{"formula": "α-cristobalite SiO2(101) with 4.9 single silanols per nm²", "case": "reaction O-Fe(C5H5)* + HCOOH → O-Fe(O2CH)* + CpH (co-reactant's ligand exchange; following O-H* + FeCp2 → O-Fe(C5H5)* + CpH; the grafted Fe is bonded to one O and one OH of the surface), 1.63 nm² cell", "xc": "HSE06-D3(BJ)//r2SCAN+rVV10", "remark": "not checked against measurements", "adsorption energy prior to reaction, negative for binding [eV]": -0.86, "reaction energy from separated reactants to separated products [eV]": -0.32, "energy of the adsorbed products relative to the separated reactants, before desorption [eV]": -0.75, "desorption energy of the gaseous product [eV]": 0.43}